Calculated properties

Q: What does rev-vdW-DF2 give for InSeBr [P6$_{3}$mc]?
A: The frequency of the lowest Γ-point optical mode (negative values denote imaginary frequencies) is 18.63 cm^-1.

Task: estimate the PBEsol result for the iridium indium fluoride IrInF$_{6}$ [R$\bar{3}$m].
Answer: frequency of the lowest Γ-point optical mode (negative values denote imaginary frequencies) -26.06 cm^-1

Task: estimate the HSE06 result for the lutetium bismuth oxide Lu$_{2}$BiO$_{2}$ [I4/mmm].
Answer: frequency of the lowest Γ-point optical mode (negative values denote imaginary frequencies) 48.89 cm^-1

Q: What does PET-OMat-S (machine-learned potential) give for CoNi3Si2 [P-6m2]?
A: The frequency of the lowest Γ-point optical mode (negative values denote imaginary frequencies) is 83.32 cm^-1.

Q: What does SevenNet-0 (machine-learned potential) give for intermetallic VNi$_{5}$ [Cmmm]?
A: The frequency of the lowest Γ-point optical mode (negative values denote imaginary frequencies) is 154.2 cm^-1.

Task: estimate the PBEsol result for intermetallic Pt$_{2}$Ag$_{3}$ [I4/mmm].
Answer: frequency of the lowest Γ-point optical mode (negative values denote imaginary frequencies) 55.71 cm^-1

Task: estimate the r²SCAN+D3(BJ) result for C$_{8}$H$_{12}$O$_{4}$ [P$\bar{1}$] (at 6 GPa).
Answer: frequency of the lowest Γ-point optical mode (negative values denote imaginary frequencies) 101.9 cm^-1

Q: What does MEAM (force field) give for intermetallic Co$_{2}$NiAl$_{5}$ [R$\bar{3}$m]?
A: The frequency of the lowest Γ-point optical mode (negative values denote imaginary frequencies) is 62.93 cm^-1.

Task: estimate the MACE-MPA-0 (machine-learned potential) result for the cesium mercury chloride CsHgCl$_{3}$ [Pm$\bar{3}$m] (on the lattice of CsPbCl3).
Answer: frequency of the lowest Γ-point optical mode (negative values denote imaginary frequencies) -91.04 cm^-1

Q: What does PET-OMat-S (machine-learned potential) give for Fe2Co5Ni [I4/mmm]?
A: The frequency of the lowest Γ-point optical mode (negative values denote imaginary frequencies) is 111.1 cm^-1.

Q: What does PET-MAD-S 1.6+D3(BJ) (machine-learned potential) give for the cesium lutetium zinc fluoride CsLuZnF$_{6}$ [P312]?
A: The frequency of the lowest Γ-point optical mode (negative values denote imaginary frequencies) is 62.05 cm^-1.

Q: What does PBEsol give for the cesium lithium tantalum oxide CsLi$_{3}$Ta$_{4}$O$_{12}$ [Im$\bar{3}$]?
A: The frequency of the lowest Γ-point optical mode (negative values denote imaginary frequencies) is -30.31 cm^-1, the average ε$_{∞}$ is 5.861, the mean long-wavelength refractive index is 2.421 and the refractive index difference n$_{e}$ − n$_{o}$ is 0.000.

Q: What does PBEsol give for WAs4 [C2/c]?
A: The frequency of the lowest Γ-point optical mode (negative values denote imaginary frequencies) is 84.43 cm^-1.

Task: estimate the r²SCAN+D3(BJ) result for CBr4N2S3 [Pna21].
Answer: frequency of the lowest Γ-point optical mode (negative values denote imaginary frequencies) 30.18 cm^-1

Q: What does PET-OMat-S+D3(BJ) (machine-learned potential) give for TeAsCl [C2/m]?
A: The frequency of the lowest Γ-point optical mode (negative values denote imaginary frequencies) is 50.75 cm^-1.

Q: What does PET-MAD-S 1.6 (machine-learned potential) give for the francium palladium fluoride Fr$_{2}$PdF$_{5}$ [P4/mmm]?
A: The frequency of the lowest Γ-point optical mode (negative values denote imaginary frequencies) is 44.22 cm^-1.

Q: What does PBEsol give for intermetallic Ti$_{2}$WAl [P4/mmm]?
A: The frequency of the lowest Γ-point optical mode (negative values denote imaginary frequencies) is 190.1 cm^-1.

Q: What does PBEsol give for intermetallic Nb$_{2}$W$_{3}$Mo$_{4}$ [P$\bar{3}$m1]?
A: The frequency of the lowest Γ-point optical mode (negative values denote imaginary frequencies) is 118.2 cm^-1.

Task: estimate the GFN1-xTB (tight binding) result for intermetallic ZrRh$_{8}$ [I4/mmm].
Answer: frequency of the lowest Γ-point optical mode (negative values denote imaginary frequencies) 65.50 cm^-1

Task: estimate the MACE-MPA-0+D3(BJ) (machine-learned potential) result for Ag2HgSnSe3Te [Cm].
Answer: frequency of the lowest Γ-point optical mode (negative values denote imaginary frequencies) 13.47 cm^-1

Q: What does PET-OMat-S (machine-learned potential) give for intermetallic Fe$_{2}$Pt$_{2}$PdNi$_{2}$ [C2/m]?
A: The frequency of the lowest Γ-point optical mode (negative values denote imaginary frequencies) is 108.0 cm^-1.

Q: What does SevenNet-l3i5 (machine-learned potential) give for intermetallic TiFe$_{5}$ [F$\bar{4}$3m]?
A: The frequency of the lowest Γ-point optical mode (negative values denote imaginary frequencies) is 96.89 cm^-1.

Task: estimate the r2SCAN result for NaPuCO5 [#194] (remark: doubtful).
Answer: frequency of the lowest Γ-point optical mode (negative values denote imaginary frequencies) -62.35 cm^-1

Task: estimate the PET-OMat-S (machine-learned potential) result for Ru3CuPtNi7 [Pmmm].
Answer: frequency of the lowest Γ-point optical mode (negative values denote imaginary frequencies) 83.39 cm^-1

Task: estimate the PET-OMat-S (machine-learned potential) result for the barium copper arsenide Ba$_{2}$CuAs$_{2}$ [Cmc2$_{1}$].
Answer: frequency of the lowest Γ-point optical mode (negative values denote imaginary frequencies) 35.83 cm^-1

Q: What does HSE06 give for intermetallic NbNi$_{2}$ [I4/mmm]?
A: The frequency of the lowest Γ-point optical mode (negative values denote imaginary frequencies) is 176.5 cm^-1.

Q: What does MACE-MPA-0+D3(BJ) (machine-learned potential) give for SnGeSSe$_{3}$ [P2$_{1}$/m]?
A: The frequency of the lowest Γ-point optical mode (negative values denote imaginary frequencies) is 40.47 cm^-1.

Task: estimate the EAM (force field) result for intermetallic NiAg$_{5}$ [Cmmm].
Answer: frequency of the lowest Γ-point optical mode (negative values denote imaginary frequencies) 97.11 cm^-1

Task: estimate the r2SCAN result for Mg2Co2Ge [P4/mbm] (remark: doubtful).
Answer: frequency of the lowest Γ-point optical mode (negative values denote imaginary frequencies) 94.22 cm^-1

Task: estimate the PET-OMat-S (machine-learned potential) result for intermetallic TaZn$_{3}$ [P$\bar{6}$m2].
Answer: frequency of the lowest Γ-point optical mode (negative values denote imaginary frequencies) 58.50 cm^-1

Task: estimate the PET-OMAD-S (machine-learned potential) result for the lead magnesium tin sulfide Pb$_{3}$Mg$_{2}$Sn$_{3}$S$_{8}$ [Cm].
Answer: frequency of the lowest Γ-point optical mode (negative values denote imaginary frequencies) 41.58 cm^-1

Q: What does SevenNet-0 (machine-learned potential) give for intermetallic TaNbW$_{2}$ [Pmmm]?
A: The frequency of the lowest Γ-point optical mode (negative values denote imaginary frequencies) is 71.45 cm^-1.